Simulation summary

tin germanide Sn3Ge7 (No. 160); PET-OMAD-S (machine-learned potential); E_form 0.05 eV/atom
Cs4Sb3Br3 (No. 8); SCAN (remark: doubtful: it includes the strain energy of another functional's geometry); E_form -1.13 eV/atom
strontium aluminum titanium oxide SrAl2TiO6 (No. 123); GGA-PBE (remark: doubtful: it includes the strain energy of another functional's geometry); E_form -2.54 eV/atom
TaCr2MoCN3 (No. 156); GGA-PBEsol (remark: doubtful: it includes the strain energy of another functional's geometry); E_form -0.57 eV/atom
platinum iridium germanide PtIr3Ge4 (No. 6); PET-OMat-S (machine-learned potential); E_form -0.37 eV/atom
PdNi3SiGe3 (No. 6); r²SCAN; E_form -0.32 eV/atom
SnSi4C5 (No. 156); GGA-PBE (remark: doubtful: it includes the strain energy of another functional's geometry); E_form 0.06 eV/atom
cubic PbTiO3 (Pm-3m); r²SCAN; E_form -2.52 eV/atom; vs measured: PbTiO3 (tetragonal, P4mm): formation enthalpy -1145.2 kJ/mol (298 K)